DFT results

Calculations on MgIn2S4 in Imma with DFT-r2SCAN yield a cohesive energy per atom of 3.66 eV/atom. With DFT-r2SCAN, we obtain for CoTiO3 in No. 148 a cohesive energy per atom of 6.05 eV/atom.